At the r2SCAN meta-GGA level, the (0 0 1) Bi8 K2 Se13 surface (space group C2/m) shows an E_surf of 0.27 J/m².